| Crystal | Symmetry | System | Method | Remark | Near-Fermi-level density of states (DOS, window half-width ≈ 0.2 eV) [states/eV per atom] |
|---|---|---|---|---|---|
| Cu2YbLiP2 | P-3m1, #164 | - | BEEF-vdW | doubtful: differences from other cells or methods may come from unequal k-meshes, smearings or other settings | 0.059 |
| Pb2AgCa | P4/nmm, #129 | - | HSE12 | doubtful | 0.405 |
| V6CrFe | Cmmm | at 5 GPa | r2SCAN | - | 1.101 |
| In3Sc2Ce | P4/mmm, #123 | - | PBEsol+U+SOC | - | 1.709 |